RbLiZrSe3 [P21/m] by HSE06 -> calculated least direct gap 1.78 eV, calculated band gap with spin-orbit coupling 1.64 eV, calculated least direct gap with spin-orbit coupling 1.64 eV
C16H20Cl2CuN8O6 [P-1] by r2SCAN+rVV10 -> site moments (Cu) 0.62 μB, site moments (Cl) 0.08 μB